1. SiClN(CH3)2 adsorbed on Si-terminated Mo5Si3(110): RPBE//rev-vdW-DF2 (remark: the same calculation in rev-vdW-DF2 missed its lab check) formation energy w.r.t. CH4(g), NH3(g), SiH4(g), HCl(g) and H2(g) 1.00 eV
2. ZrCl3 (P63/mcm): rev-vdW-DF2 (remark: not checked against measurements; has imaginary modes; open d shells are described poorly without a U) formation enthalpy -1.93 eV/atom; vs experiment: ZrCl3 (phase not stated): formation enthalpy = -719.6 kJ/mol, or -1.865 eV/atom
3. K4Au7Ge2 (R-3m), r2SCAN structure: r2SCAN with spin–orbit coupling ballistic-limit conductance per cross-sectional area, current crossing the (0001) plane 0.214 ×10¹⁵ S/m², ballistic-limit conductance per cross-sectional area, current crossing the (10-10) plane 0.145 ×10¹⁵ S/m², ballistic-limit conductance per cross-sectional area, current crossing the (11-20) plane 0.143 ×10¹⁵ S/m², ballistic-limit conductance per cross-sectional area, current crossing the (10-11) plane 0.149 ×10¹⁵ S/m²
4. loss of one H atom from adsorbed CH2CNCH to the Ir(111) surface, leaving CHCNCH* and H*: rev-vdW-DF2 C-H bond length in the transition state (breaking bond) 1.41 Å, TS imaginary mode frequency with a frozen slab (absolute value) 628 1/cm, total net Bader charge of the adsorbed species in the TS geometry -0.33 e, ΔZPE‡ (forward) -0.11 eV
5. P on Se's site in free-standing monolayer GaSe: HSE06 (remark: such values missed their lab check) charge-state transition level (+1/0) referenced to the VBM 0.41 eV, charge-state transition level (+1/0) under the CBM 2.43 eV, vacuum-referenced (+1/0) charge transition level -5.90 eV, charge-state transition level (0/-1) referenced to the VBM 1.16 eV, charge-state transition level (0/-1) under the CBM 1.69 eV, vacuum-referenced (0/-1) charge transition level -5.15 eV
6. CH3CH(CH3)OH adsorbed on Ni(111): detailed balance with unit sticking on rev-vdW-DF2 (remark: this method missed its lab check on binding energies) log10 k_des (s⁻¹) at 200 °C 9.5, log10 k_des (s⁻¹) at 300 °C 10.7, log10 k_des (s⁻¹) at 400 °C 11.5
7. PdBe5 (F-43m), r2SCAN structure: PBEsol + Boltzmann transport with a constant mean free path (remark: the same calculation in r2SCAN missed its lab check) apparent carrier concentration from the magnitude of the mean Hall coefficient at 295 K 0.739 ×10²² cm⁻³, Hall mobility per nm of mean free path at 295 K 3.25 cm²/(V s)
8. gas-phase reaction ZrCp2(OEt)2 → ZrCp2(OEt) + OEt: a collision-limit estimate on ωB97M(2)//PBE0-D3(BJ) (remark: not checked against measurements) upper-bound log10 k(p→∞) at 200 °C, with k in s⁻¹ -23.0, upper-bound log10 k(p→∞) at 300 °C, with k in s⁻¹ -15.3, upper-bound log10 k(p→∞) at 400 °C, with k in s⁻¹ -9.9
9. Cl⁻ formation via the gas-phase ion-pair process ScCl + e → Cl⁻ + Sc⁺ + e: PBE0-D3(BJ)//ωB97X-D3(BJ) (remark: not checked against measurements; a ground state's spin is unsure) Eth (thermochemical, 0 K) 7.46 eV
10. gas-phase reaction AsH2(OMe) → AsH3 + HCHO: ωB97M(2)//PBE0-D3(BJ) (remark: not checked against measurements) ΔH(298 K) of reaction 63.7 kJ mol⁻¹
11. gas-phase dissociative ionization e⁻ + GeCl2(py) → GeCl(py)⁺ + Cl + 2 e⁻, py: pyridine: r2SCAN-D4//ωB97X-D3(BJ) (remark: not checked against measurements) Eth (thermochemical, 0 K) 9.97 eV
12. gaseous B(OH), name: hydroxoboron: ωB97X-D3(BJ) B–O distance 1.301 Å